O4SiSn (#47) was studied in HSE, where its theoretical density equals 5.842 g/cc, its average distance from each atom to its closest neighbor equals 1.869 Å, its length of lattice vector a equals 2.931 Å, its b lattice parameter equals 6.337 Å, its c equals 6.452 Å and its average distance from the Si site to its 6 nearest neighbors equals 1.878 Å.
Within r²SCAN, ScAl5N6 (P31m) is found to have a theoretical density of 3.327 g/cc, an average distance from each atom to its closest neighbor of 1.899 Å, a length of lattice vector a of 5.515 Å, a c of 5.000 Å and an average distance from the Sc site to its 4 nearest neighbors of 2.101 Å.
LaPtSb (#216) was studied in r²SCAN, where its theoretical density equals 9.479 g/cc, its average distance from each atom to its closest neighbor equals 2.960 Å, its length of lattice vector a equals 6.835 Å and its average distance from the Pt site to its 8 nearest neighbors equals 2.960 Å.
Within HSE, CdSSe2TeZn3 (#38) is found to have a theoretical density of 5.161 g/cc, an average distance from each atom to its closest neighbor of 2.493 Å, a length of lattice vector a of 4.125 Å, a b lattice parameter of 8.321 Å, a c of 11.74 Å and a mean bond length at the S site for 4-fold coordination of 2.455 Å.